First-principles data

Q: What does r2SCAN+rVV10 give for Ag5PTe6 in C2/m?
A: The mean Ag Bader volume is 19.6 Å^3, the mean P Bader volume is 18.6 Å^3 and the mean Te Bader volume is 28.9 Å^3.